First-principles data

DFT-r2SCAN gives SrSc5In3 (P63/mcm) an elastic constant (C11) of 115 GPa, an elastic constant (C12) of 45.9 GPa, an elastic constant (C13) of 26.9 GPa, an elastic constant (C33) of 97.7 GPa and an elastic constant (C44) of 39.3 GPa.

r²SCAN+rVV10 gives BaSr2Al2As4 (C2/m) a formation energy of -1.1 eV/atom.

DFT-r2SCAN gives Zr2Mn3Al (P63/mmc) a permittivity at 633 nm (ε1) of -2.8 and a permittivity at 633 nm (ε2) of 23.

DFT-r2SCAN gives AgAs2O6 (C2/c) an energy above hull of 84 meV/atom, a cohesive energy of 3.82 eV/atom and a density of 4.60 g/cm³.